Crystal & Case & Theory & Remark & E$_{des}$ of the etch product [eV] \\
\hline
SnF$_{4}$(001) & reaction Sn(THF)* + 4 F* → Sn vacancy + SnF4(THF)(g) at a top Sn atom (originally bonded to 6 F), 1.65 nm^2 surface supercell & ωB97M-V//r2SCAN+rVV10 & not checked against measurements & 4.61 \\
fluorinated α-Al$_{2}$O$_{3}$ (0001) surface with an F coverage of 10.2 nm⁻² & reaction Al(CH3COO)* + 2 F* → Al vacancy + AlF2(CH3COO)(g) at a top Al atom (originally bonded to 3 F and 3 O), rebuilt surface, 1.37 nm² simulation cell & r2SCAN+rVV10 & not checked against measurements; the surface has many rebuilt forms, and lower ones may exist & 5.66 \\
HfF$_{4}$(100) & reaction Hf(dmae)2* + 2 F* → Hf vacancy + HfF2(dmae)2(g) (dmae = 2-dimethylaminoethoxide) at a top Hf atom (originally bonded to 6 F), 1.52 nm^2 surface supercell & r2SCAN+rVV10 & not checked against measurements; a state may be metastable & 4.32 \\
unmodified β-Ga$_{2}$O$_{3}$(010) surface & reaction Ga(OiPr)3* + 3 H* (on O) → Ga vacancy holding 3 H + Ga(OiPr)3(g) at a top Ga atom (originally bonded to 3 O), 1.37 nm^2 surface supercell & rev-vdW-DF2//r2SCAN+rVV10 & not checked against measurements; the surface is metastable, as it has a lower form & 4.21 \\
five-coordinate site of GaF$_{3}$(01$\bar{1}$2) & reaction Ga(THF)* + 3 F* → Ga vacancy + GaF3(THF)(g) at a top Ga atom (originally bonded to 5 F), 2.01 nm^2 surface supercell & rev-vdW-DF2//r2SCAN+rVV10 & not checked against measurements & 4.07 \\
5-coordinate surface site on α-AlF$_{3}$(01$\bar{1}$2) & reaction Al(dmae)2* + F* → Al vacancy + AlF(dmae)2(g) (dmae = 2-dimethylaminoethoxide) at a top Al atom (originally bonded to 5 F), 1.92 nm^2 surface supercell & HSE06-D3(BJ)//r2SCAN+rVV10 & not checked against measurements; a state may be metastable & 5.42 \\
MnCl$_{2}$(10$\bar{1}$4) & reaction Mn(OCH3)2* → Mn vacancy + Mn(OCH3)2(g) at a top Mn atom (originally bonded to 5 Cl), 1.58 nm^2 surface supercell & r2SCAN+rVV10 & not checked against measurements & 3.61 \\
amorphous ZrF$_{4}$ & reaction Zr(hfac)3* + F* → Zr vacancy + ZrF(hfac)3(g) at a top Zr atom (originally bonded to 6 F), 1.39 nm^2 surface supercell & ωB97M-V//r2SCAN+rVV10 & not checked against measurements; a state may be metastable; crowded by its periodic images; one site of one small amorphous model & 2.86 \\
fluorinated m-HfO$_{2}$($\bar{1}$11) with 18.3 F/nm² & reaction Hf(OCH3)4* → Hf vacancy + Hf(OCH3)4(g) at a top Hf atom (originally bonded to 6 F; already out on the surface, 6.3 Å from its lattice site), rebuilt surface, 1.31 nm² simulation cell & r2SCAN+rVV10 & not checked against measurements; includes a rearrangement of the surface; the surface has many rebuilt forms, and lower ones may exist; the surface is metastable, as it has a lower form & 3.87 \\
Cl-terminated m-HfO$_{2}$($\bar{1}$11) (9.2 Cl nm⁻²) & reaction Hf(OiPr)2* + 2 Cl* → Hf vacancy + HfCl2(OiPr)2(g) at a top Hf atom (originally bonded to 4 O and 3 Cl), 1.31 nm^2 surface supercell & RPBE//r2SCAN+rVV10 & not checked against measurements; includes the strain of a crowded layer; may include a rearrangement of the surface & -0.37 \\
amorphous HfOF$_{2}$ & reaction Hf(PMe3)* + 4 F* → Hf vacancy + HfF4(PMe3)(g) at a top Hf atom (originally bonded to 6 F), 1.39 nm^2 surface supercell & RPBE//r2SCAN+rVV10 & not checked against measurements; one site of one small amorphous model & 0.58 \\
ZnF$_{2}$(110) + 1 ZnF$_{2}$ unit & reaction Zn(OCH3)2* → Zn(OCH3)2(g) at the added Zn atom (originally bonded to 5 F), 1.65 nm^2 surface supercell & r2SCAN+rVV10 & not checked against measurements & 3.09 \\
rutile SnO$_{2}$(110) fluorinated to a coverage of 9.3 F atoms/nm² & reaction Sn(OiPr)4* → Sn vacancy + Sn(OiPr)4(g) at a top Sn atom (originally bonded to 5 O and 1 F), 1.29 nm^2 surface supercell & ωB97M-V//r2SCAN+rVV10 & not checked against measurements; a state may be metastable; crowded by its periodic images; sensitive to the slab's thickness & 3.35 \\